According to PET-OMAD-S (machine-learned potential), ZnFe2LiAs2 (Pmma, no. 51) (biaxially strained by -1% in the (001) plane) has an energy difference ΔE with respect to the unstrained lattice of 1.622 meV per atom and a mean biaxial stress (tension positive) of -1.923 GPa.
At the GFN1-xTB (tight binding) level, V4ZrN5 (Immm, no. 71) (under uniaxial strain of +2.4% in the [100] direction) shows an energy difference ΔE with respect to the unstrained lattice of 3.566 meV per atom and a uniaxial stress (tension positive) of 6.542 GPa.
At the PBE+D3(BJ) level, ReSSe (P-3m1, no. 164) (biaxially strained by -2% in the (0001) plane) (remark: doubtful) shows an energy difference ΔE with respect to the unstrained lattice of 5.983 meV per atom.
At the PBEsol level, tetragonal ZrSrO3 (I4/mcm, no. 140) (biaxially strained by -1.2% in the (001) plane) shows an energy difference ΔE with respect to the unstrained lattice of 3.931 meV per atom and a mean biaxial stress (tension positive) of -3.607 GPa.
According to PET-MAD-S 1.6 (machine-learned potential), ordered In0.5Al0.5As0.25P0.25Sb0.5 (Pmm2, no. 25) (under uniaxial strain of -3% in the [100] direction) has an energy difference ΔE with respect to the unstrained lattice of 5.687 meV per atom and a uniaxial stress (tension positive) of -2.146 GPa.
At the PET-MAD-S 1.6 (machine-learned potential) level, tetragonal BaTiO3 (P4mm) (+1.5% biaxial strain in the (001) plane, other dimensions held) shows an energy difference ΔE with respect to the unstrained lattice of 6.752 meV per atom and a mean biaxial stress (tension positive) of 5.371 GPa.
At the PBEsol level, elpasolite (AlNaK2F6) (+2% biaxial strain parallel to (111), zero out-of-plane strain) shows an energy difference ΔE with respect to the unstrained lattice of 3.587 meV per atom and a mean biaxial stress (tension positive) of 2.027 GPa.
According to PBE, Zn2MgO3 (Cmc21, no. 36) (under uniaxial strain of -0.8% in the [010] direction) has an energy difference ΔE with respect to the unstrained lattice of 0.331 meV per atom and a uniaxial stress (tension positive) of -0.956 GPa.
At the PET-MAD-S 1.6 (machine-learned potential) level, Pt4ZrSr (F-43m, no. 216) (biaxially strained by -0.75% in the (110) plane) shows an energy difference ΔE with respect to the unstrained lattice of 1.079 meV per atom and a mean biaxial stress (tension positive) of -1.258 GPa.
At the PBEsol level, Al4InScN6 (Cm, no. 8) (biaxially strained by +0.75% in the (010) plane) shows an energy difference ΔE with respect to the unstrained lattice of 1.053 meV per atom and a mean biaxial stress (tension positive) of 2.263 GPa.
According to PET-OMat-S (machine-learned potential), Mn2NiZn (P4/mmm) (-1% uniaxial strain along [100]) has an energy difference ΔE with respect to the unstrained lattice of 0.177 meV per atom and a uniaxial stress (tension positive) of -0.459 GPa.
According to PBE, ordered Sn0.5Si0.5O2 (P21, no. 4) (biaxially strained by +0.8% in the (100) plane) has an energy difference ΔE with respect to the unstrained lattice of 0.196 meV per atom and a mean biaxial stress (tension positive) of 0.334 GPa.
At the PBE+SOC level, HfSiC2 (P63mc, no. 186) (biaxially strained by +0.5% in the (10-10) plane) shows an energy difference ΔE with respect to the unstrained lattice of 0.651 meV per atom and a mean biaxial stress (tension positive) of 1.549 GPa.
At the PBE+D3(BJ) level, demicheleite-(Br) (BiSBr) (Pnma, no. 62) (under uniaxial strain of +2.4% in the [001] direction) shows an energy difference ΔE with respect to the unstrained lattice of 0.776 meV per atom and a uniaxial stress (tension positive) of 0.425 GPa.
According to PBE, GeSe2 (I-42d, no. 122) (uniaxial ε_[001] = +4.5%, ε⊥ = 0) has an energy difference ΔE with respect to the unstrained lattice of 4.509 meV per atom and a uniaxial stress (tension positive) of 1.328 GPa.
According to PET-MAD-S 1.6 (machine-learned potential), Ba2SrTi3O9 (P4mm) (+1.6% biaxial strain in the (001) plane) has an energy difference ΔE with respect to the unstrained lattice of 5.742 meV per atom and a mean biaxial stress (tension positive) of 4.749 GPa.
At the r2SCAN level, Zn2Al5 (C2/m) (-3% biaxial strain in the (001) plane) (remark: doubtful) shows an energy difference ΔE with respect to the unstrained lattice of 8.315 meV per atom.
At the PET-OMAD-S (machine-learned potential) level, BaSrHfSnO6 (Pmmm) (-1.6% uniaxial strain along [010]) shows an energy difference ΔE with respect to the unstrained lattice of 2.666 meV per atom and a uniaxial stress (tension positive) of -3.848 GPa.
According to PBEsol, Pd3Pt3Fe2 (P4mm, no. 99) (biaxially strained by +2.4% in the (001) plane) (remark: doubtful) has an energy difference ΔE with respect to the unstrained lattice of 12.03 meV per atom.
According to rev-vdW-DF2, GeBi3SbTe7 (P3m1, no. 156) (-4.5% biaxial strain parallel to (0001), zero out-of-plane strain) has an energy difference ΔE with respect to the unstrained lattice of 43.92 meV per atom and a mean biaxial stress (tension positive) of -5.218 GPa.
At the PBE level, K2PdC2 (P-3m1) (-1.5% biaxial strain in the (10-10) plane) shows an energy difference ΔE with respect to the unstrained lattice of 5.231 meV per atom and a mean biaxial stress (tension positive) of -2.237 GPa.
According to PBEsol, Zn5S2Te3 (R3m) (-2.25% uniaxial strain along [1-100]) has an energy difference ΔE with respect to the unstrained lattice of 2.796 meV per atom and a uniaxial stress (tension positive) of -1.631 GPa.
At the EAM (force field) level, Au3Pd (I4/mmm, no. 139) (under uniaxial strain of +0.75% in the [001] direction) shows an energy difference ΔE with respect to the unstrained lattice of 0.144 meV per atom and a uniaxial stress (tension positive) of 0.382 GPa.
At the GFN1-xTB (tight binding) level, ordered Sn0.5Ge0.25Si0.25 (Pmm2, no. 25) (biaxially strained by +1% in the (001) plane) shows an energy difference ΔE with respect to the unstrained lattice of 1.237 meV per atom and a mean biaxial stress (tension positive) of 0.722 GPa.
According to LDA, TaIrAl2 (I-4m2) (+2.4% uniaxial strain along [110]) (remark: doubtful: it includes the strain energy of another functional's geometry) has an energy difference ΔE with respect to the unstrained lattice of 10.52 meV per atom.
According to GFN1-xTB (tight binding), InP (biaxially strained by +1% in the (001) plane) has an energy difference ΔE with respect to the unstrained lattice of 1.229 meV per atom and a mean biaxial stress (tension positive) of 0.750 GPa.
According to GFN1-xTB (tight binding), ordered NiGe0.25Si0.75 (P21, no. 4) (biaxially strained by -3% in the (001) plane) (remark: doubtful: it relaxed to a cell whose proportions differ from the given one's by over 8%) has an energy difference ΔE with respect to the unstrained lattice of 7.035 meV per atom and a mean biaxial stress (tension positive) of -2.613 GPa.
At the RPBE level, TiSrO3 (Imma, no. 74) (under uniaxial strain of -1.5% in the [100] direction) shows an energy difference ΔE with respect to the unstrained lattice of 2.448 meV per atom and a uniaxial stress (tension positive) of -4.134 GPa.
According to PET-OMat-S (machine-learned potential), ordered Hf0.25Ti0.25Zr0.5O2 (I-42m, no. 121) (+1.5% biaxial strain parallel to (110), zero out-of-plane strain) has an energy difference ΔE with respect to the unstrained lattice of 5.615 meV per atom and a mean biaxial stress (tension positive) of 5.101 GPa.
At the r2SCAN level, ordered In0.5Ga0.5P0.5As0.5 (P3m1, no. 156) (biaxially strained by -2.4% in the (0001) plane) shows an energy difference ΔE with respect to the unstrained lattice of 14.02 meV per atom and a mean biaxial stress (tension positive) of -3.926 GPa.
At the PET-OMAD-S (machine-learned potential) level, ordered Ba0.5Ca0.5Ga2O4 (Imm2, no. 44) (biaxially strained by -1% in the (001) plane) shows an energy difference ΔE with respect to the unstrained lattice of 1.424 meV per atom and a mean biaxial stress (tension positive) of -1.662 GPa.
According to PET-OMat-S (machine-learned potential), Bi2MnCa (P4/nmm, no. 129) (-3% biaxial strain parallel to (110), zero out-of-plane strain) has an energy difference ΔE with respect to the unstrained lattice of 15.17 meV per atom and a mean biaxial stress (tension positive) of -3.122 GPa.